HSE06 predicts that Na4BeF6 (space group Cc) has a calculated smallest direct gap of 8.10 eV and a calculated fundamental gap including spin–orbit effects of 8.10 eV.

r2SCAN+rVV10 predicts that C19H14O2 (space group P-1) has an enthalpy of formation of -0.1 eV atom⁻¹.

r2SCAN gives Sr2AgIn7 (space group P-4m2) a volume per atom of 28 Å^3/atom.

r2SCAN gives TeBr4 (space group C2/c) a r2SCAN band gap without spin-orbit coupling of 2.44 eV.

r2SCAN+U gives Sr3LaCo2Ta2O12 (space group Pm) a number of 5d electrons per lanthanum atom in filled states of 1.1, a centroid of the occupied La 5d PDOS (E_VBM = 0) of -3.60 eV, a number of 4f electrons per lanthanum atom in filled states of 0.2, a centroid of the occupied La 4f PDOS (E_VBM = 0) of -2.62 eV, a number of 3d electrons per cobalt atom in filled states of 7.0 and a centroid of the occupied Co 3d PDOS (E_VBM = 0) of -3.90 eV.

r2SCAN gives Mg2In3Sn4 (space group C2/m) a volume per atom of 27 Å^3/atom.

r2SCAN+U gives Li12Mo5O17 (space group P-1) a Pugh's ratio B/G of 1.52, a compressional wave velocity of 6.61 km/s, a transverse speed of sound of 3.91 km/s, an average elastic wave velocity v_m of 4.33 km/s, a characteristic Debye temperature Θ of 615 K and a minimum lattice thermal conductivity κ_min of 1.8 W/m·K.

r2SCAN predicts that La2FeAuN (space group P4/mmm) has a N(E_F) of 0.54 per eV per atom.

r2SCAN+U+rVV10 gives CrGe2F6 (space group C2/c) a mean Bader charge on chromium atoms of 1.58 e, a mean Bader charge on germanium atoms of 1.51 e and a mean Bader charge on fluorine atoms of -0.77 e.

r2SCAN gives HfZr2Ge2 (space group P4/mbm) a N(E_F) of 0.72 per eV per atom.

r2SCAN+U gives Mn4Si5O15 (space group P-1) an electron DOS effective mass of 6.6 m₀, a conduction band effective density of states N_c at room temperature of 4.3e+20 per cm³, a gap to the next-higher conduction band in the same spin channel of 0.00 eV, a valence-band hole effective mass of 16 m₀, a m*_DOS,h of 9.9 m₀ and an effective density of states at the valence band edge at room temperature of 7.9e+20 per cm³.

r2SCAN gives TlPrMo2O8 (space group Pbcn) (remark: 4f levels left out) a calculated smallest direct gap of 3.72 eV, a calculated fundamental gap including spin–orbit effects of 3.57 eV and a calculated smallest same-k valence-to-conduction gap with SOC of 3.70 eV.